Calculated properties

Calculations on GeMe3(NEt2), 100 °C with B3LYP-D3(BJ) yield an energy of the transition state on the oxide of 0.03 eV and a reaction energy on the oxide surface of -0.70 eV. With our DFT code (PBE-D3), we obtain for Me3SiOMe (T = 150 °C) an energy of the transition state on the oxide of 0.86 eV, a reaction energy on the oxide surface of -0.26 eV and a common logarithm of the selectivity for the oxide surface of 2.89. Calculations on SiMe3(OMe), 220 °C with our DFT code (PBE-D3) yield an energy of the transition state on the oxide of 0.86 eV, a reaction energy on the oxide surface of -0.26 eV, a common logarithm of the selectivity for the oxide surface of 2.48, a log10 of the dose required to coat the hole (Pa·s) of 11.7 and a log10 of the fractional coverage θ on the less reactive surface of -2.00. With B3LYP-D3(BJ), we obtain for H2Ge(NMe2)2 at 120 °C an energy of the transition state on the oxide of -0.05 eV and a reaction energy on the oxide surface of -0.55 eV. Calculations on the Si(t-Bu)2(OCH3)2 precursor at 200 °C with B3LYP-D3(BJ) yield an energy of the transition state on the oxide of 0.96 eV and a reaction energy on the oxide surface of -0.44 eV. Calculations on B(C(F)F)Cl2 (reaction temp. 100 deg C) with our DFT code (PBE-D3) yield an energy of the transition state on the oxide of 0.00 eV, a reaction energy on the oxide surface of -0.59 eV and a common logarithm of the selectivity for the oxide surface of -3.96. With PySCF (B3LYP, small basis), we obtain for BCl3 at 100 °C an energy of the transition state on the oxide of 0.41 eV, a reaction energy on the oxide surface of -0.56 eV, a common logarithm of the selectivity for the oxide surface of -3.69 and a log10 of the dose required to coat the hole (Pa·s) of 3.62. Calculations on SiMeEt(NCC(F)(F)F)2, 150 °C with PySCF (B3LYP, small basis) yield an energy of the transition state on the oxide of 0.70 eV, a reaction energy on the oxide surface of -0.61 eV and a common logarithm of the selectivity for the oxide surface of 10.8. With B3LYP-D3(BJ), we obtain for SiH3(N(CC(F)(F)F)CC(F)(F)F) at 200 °C an energy of the transition state on the oxide of 0.76 eV and a reaction energy on the oxide surface of -0.65 eV. With B3LYP-D3(BJ), we obtain for SiMe2(tBu)(N(CC(F)(F)F)CC(F)(F)F), 350 °C an energy of the transition state on the oxide of 0.88 eV and a reaction energy on the oxide surface of -0.90 eV. Calculations on GeH2Me(OMe), 250 °C with B3LYP-D3(BJ) yield an energy of the transition state on the oxide of 0.62 eV and a reaction energy on the oxide surface of -0.23 eV. Calculations on SiMe(OMe)3, 140 °C with PySCF (B3LYP, small basis) yield an energy of the transition state on the oxide of 0.96 eV, a reaction energy on the oxide surface of -0.22 eV and a common logarithm of the selectivity for the oxide surface of 3.67. With B3LYP-D3(BJ), we obtain for GeMe3(NMe2), 150 °C an energy of the transition state on the oxide of 0.00 eV and a reaction energy on the oxide surface of -0.65 eV. With B3LYP-D3(BJ), we obtain for GeH2Cl2 at 200 °C an energy of the transition state on the oxide of 0.50 eV and a reaction energy on the oxide surface of 0.11 eV. With B3LYP-D3(BJ), we obtain for SnEt2(NMe2)2, 200 °C an energy of the transition state on the oxide of -0.72 eV and a reaction energy on the oxide surface of -0.79 eV. With PySCF (B3LYP, small basis), we obtain for dimethyltin diethylamide dimethylamide at a temperature of 200 °C an energy of the transition state on the oxide of -0.39 eV, a reaction energy on the oxide surface of -0.86 eV, a common logarithm of the selectivity for the oxide surface of 9.65 and a log10 of the dose required to coat the hole (Pa·s) of 1.52. Calculations on bis(dimethylamido)dimethylgermanium(IV) at a process temperature of 150 °C with PySCF (B3LYP, small basis) yield an energy of the transition state on the oxide of 0.13 eV, a reaction energy on the oxide surface of -0.63 eV and a common logarithm of the selectivity for the oxide surface of 13.5. With our DFT code (PBE-D3), we obtain for B(CF3)Cl2 at 200 °C an energy of the transition state on the oxide of -0.03 eV, a reaction energy on the oxide surface of -0.62 eV and a common logarithm of the selectivity for the oxide surface of -2.97. With B3LYP-D3(BJ), we obtain for the Me2N–GeMe3 precursor at a temperature of 330 °C an energy of the transition state on the oxide of 0.00 eV and a reaction energy on the oxide surface of -0.65 eV. Calculations on methoxy(dimethyl)silane (200 °C) with our DFT code (PBE-D3) yield an energy of the transition state on the oxide of 0.68 eV, a reaction energy on the oxide surface of -0.22 eV, a log10 of the dose required to coat the hole (Pa·s) of 9.65 and a log10 of the fractional coverage θ on the less reactive surface of -1.90. Calculations on Me3SiOMe (T = 140 °C) with our DFT code (PBE-D3) yield an energy of the transition state on the oxide of 0.86 eV, a reaction energy on the oxide surface of -0.26 eV and a common logarithm of the selectivity for the oxide surface of 2.96.